Simulation summary

B1 PbSe, Mn at the Pb position
functional: r²SCAN+rVV10
unpaired-electron count n_unp at a net charge of 0: 5
μ_Mn in the PAW sphere at defect charge state q = 0: 4.46 μB

ordered Ga0.5Al0.5Sb [P-4m2], interstitial W atom, alloy with an ordered atomic arrangement
functional: r²SCAN+rVV10
remark: the spin is unsure; a lower state may be missing
unpaired-electron count n_unp at a net charge of +2: 2
unpaired-electron count n_unp at a net charge of +1: 1
unpaired-electron count n_unp at a net charge of 0: 0.0
μ_W in the PAW sphere at defect charge state q = +2: 1.32 μB
μ_W in the PAW sphere at defect charge state q = +1: 0.64 μB

ordered In0.5Al0.5P [P-4m2], Ir at the In position
functional: r2SCAN meta-GGA
remark: the spin is unsure
unpaired-electron count n_unp at a net charge of +2: 0.0
unpaired-electron count n_unp at a net charge of +1: 1
μ_Ir in the PAW sphere at defect charge state q = +1: 0.40 μB

ordered ZnSe0.25S0.75 [P-43m], interstitial Fe atom, alloy with an ordered atomic arrangement
functional: r2SCAN meta-GGA
remark: a lower state may be missing
unpaired-electron count n_unp at a net charge of +3: 5
unpaired-electron count n_unp at a net charge of +2: 4
unpaired-electron count n_unp at a net charge of +1: 3
unpaired-electron count n_unp at a net charge of 0: 2
μ_Fe in the PAW sphere at defect charge state q = +3: 3.59 μB
μ_Fe in the PAW sphere at defect charge state q = +2: 3.30 μB

ordered Ga0.125Al0.875N [Cm], Bi at the Al position, chemically ordered alloy, 4b site, 4 N neighbors, mean bond length 1.89 Å
functional: r2SCAN meta-GGA
unpaired-electron count n_unp at a net charge of +2: 0.0
unpaired-electron count n_unp at a net charge of +1: 1
unpaired-electron count n_unp at a net charge of 0: 0.0
unpaired-electron count n_unp at a net charge of -1: 1
unpaired-electron count n_unp at a net charge of -2: 0.0
μ_Bi in the PAW sphere at defect charge state q = +1: 0.05 μB

wurtzite BeO [P6_3mc], interstitial Ta atom
functional: r2SCAN meta-GGA
remark: the spin is unsure; a lower state may be missing
unpaired-electron count n_unp at a net charge of +5: 0.0
unpaired-electron count n_unp at a net charge of -1: 0.0
unpaired-electron count n_unp at a net charge of -2: 1
unpaired-electron count n_unp at a net charge of -3: 0.0
unpaired-electron count n_unp at a net charge of -5: 0.0

ordered Sc0.125Al0.875N [Cm], Mn at the Sc position, alloy with an ordered atomic arrangement
functional: r2SCAN meta-GGA
unpaired-electron count n_unp at a net charge of +2: 2
unpaired-electron count n_unp at a net charge of +1: 3
unpaired-electron count n_unp at a net charge of 0: 4
unpaired-electron count n_unp at a net charge of -1: 5
μ_Mn in the PAW sphere at defect charge state q = +2: 1.97 μB
μ_Mn in the PAW sphere at defect charge state q = +1: 2.77 μB

Al7BN8 [Cm], interstitial Ti atom, alloy with an ordered atomic arrangement
functional: r2SCAN meta-GGA
remark: the spin is unsure; a lower state may be missing; the guest may have taken a host atom's site
unpaired-electron count n_unp at a net charge of +2: 0.0
unpaired-electron count n_unp at a net charge of +1: 1
μ_Ti in the PAW sphere at defect charge state q = +1: 0.83 μB